We ran r2SCAN meta-GGA on Fe2Co3 in I4/mmm, no. 139 and found that its shear modulus G is 122 GPa and its Young's modulus E is 304 GPa.

We ran r2SCAN meta-GGA on YSc3O6 in Ia-3, no. 206 and found that its shear modulus G is 79 GPa and its Young's modulus E is 207 GPa.